Q: What does DFT (r2SCAN) give for intermetallic CrRuIr<sub>2</sub> [P4/mmm, No. 123]?
A: The permittivity at 633 nm (ε1) is 7.5 and the permittivity at 633 nm (ε2) is 42.

Task: estimate the DFT (r2SCAN) result for the barium iridium silicide Ba<sub>2</sub>IrSi [P-3m1, No. 164].
Answer: permittivity at 633 nm (ε1) 3.8 and permittivity at 633 nm (ε2) 13

Q: What does DFT (r2SCAN) give for intermetallic Mg<sub>5</sub>Cu<sub>3</sub> [P4/mmm, No. 123]?
A: The permittivity at 633 nm (ε1) is -26 and the permittivity at 633 nm (ε2) is 19.

Q: What does DFT (r2SCAN) give for the rhodium gallium germanide RhGaGe<sub>2</sub> [Cmcm, No. 63]?
A: The permittivity at 633 nm (ε1) is 8.7 and the permittivity at 633 nm (ε2) is 27.

Task: estimate the DFT (r2SCAN) result for V4Ru5Si [P4/mmm].
Answer: permittivity at 633 nm (ε1) 12 and permittivity at 633 nm (ε2) 32

Q: What does DFT (r2SCAN) give for BaNiCuAl₅ [Imm2, #44]?
A: The permittivity at 633 nm (ε1) is 2.6 and the permittivity at 633 nm (ε2) is 24.

Task: estimate the DFT (r2SCAN) result for the calcium cobalt boride CaCo<sub>2</sub>B<sub>6</sub> [Immm, No. 71].
Answer: permittivity at 633 nm (ε1) -0.51 and permittivity at 633 nm (ε2) 15

Task: estimate the DFT (r2SCAN) result for the manganese gallium germanide Mn<sub>6</sub>GaGe [P-6m2, No. 187].
Answer: permittivity at 633 nm (ε1) 1.4 and permittivity at 633 nm (ε2) 19

Q: What does DFT (r2SCAN) give for intermetallic MgAu<sub>5</sub>Zn<sub>2</sub> [Fmm2, No. 42]?
A: The permittivity at 633 nm (ε1) is -18 and the permittivity at 633 nm (ε2) is 8.2.

Task: estimate the DFT (r2SCAN) result for Sc3Pd3Al2 [P63/mcm].
Answer: permittivity at 633 nm (ε1) -5.1 and permittivity at 633 nm (ε2) 17

Q: What does DFT (r2SCAN) give for MgNbNi6 [P4/mmm]?
A: The permittivity at 633 nm (ε1) is -8.4 and the permittivity at 633 nm (ε2) is 40.

Task: estimate the DFT (r2SCAN) result for intermetallic La<sub>2</sub>AgAl<sub>2</sub> [C2/m, No. 12].
Answer: permittivity at 633 nm (ε1) -4.5 and permittivity at 633 nm (ε2) 26